First-principles data

crystal & space group & system & method & remark & formation energy [eV/atom] \\
\hline
ordered CrI$_{0.5}$Br$_{2.5}$ & - & two-dimensional structure & r2SCAN & doubtful: it includes the strain energy of another functional's geometry & -1.1 \\
InGaSe2 & R3m & sheet, 1 layer & PET-OMat-S+D3(BJ) (machine-learned potential) & - & -0.4 \\